With PBE0-D3(BJ), we obtain for gaseous Zr(MeCp)(NEtMe)3 a smallest Zr-C interatomic distance, central atom to ligand of 2.532 Å, an upper end of the range of central Zr to ligand C distances of 2.563 Å, a smallest Zr-N interatomic distance, central atom to ligand of 2.050 Å, an upper end of the range of central Zr to ligand N distances of 2.079 Å, an intrinsic atomic orbital charge on the central Zr of 1.35 e and a Q_Bader of the central Zr of 2.32 e.
Calculations on gaseous ZrCp2Et2 with PBE0-D3(BJ) yield a smallest Zr-C interatomic distance, central atom to ligand of 2.276 Å, an upper end of the range of central Zr to ligand C distances of 2.550 Å, an intrinsic atomic orbital charge on the central Zr of 1.28 e and a Q_Bader of the central Zr of 2.08 e.
Calculations on gaseous ZrCp(OH)2 (name: (cyclopentadienyl)dihydroxozirconium) with ωB97X-D3(BJ) yield a smallest zirconium–carbon internuclear separation (central atom to ligand) of 2.478 Å, a center-to-ligand d_max(Zr–C) of 2.532 Å, a distance from central Zr to ligand O of 1.943 Å, a Cp-Zr-O angle (min.) of 120 deg, a max ∠(Cp–Zr–O) of 124 deg and an angle O-Zr-O of 115 deg.
Calculations on gaseous ZrCp(OH)3 with PBE0-D3(BJ) yield a smallest Zr-C interatomic distance, central atom to ligand of 2.533 Å, an upper end of the range of central Zr to ligand C distances of 2.540 Å, a Zr-O bond distance, center to ligand of 1.944 Å, an intrinsic atomic orbital charge on the central Zr of 1.59 e and a Q_Bader of the central Zr of 2.54 e.
With PBE0-D3(BJ), we obtain for gaseous ZrCp2Br2 a smallest Zr-C interatomic distance, central atom to ligand of 2.486 Å, an upper end of the range of central Zr to ligand C distances of 2.532 Å, a Zr-Br bond distance, center to ligand of 2.581 Å, an intrinsic atomic orbital charge on the central Zr of 1.17 e and a Q_Bader of the central Zr of 2.10 e.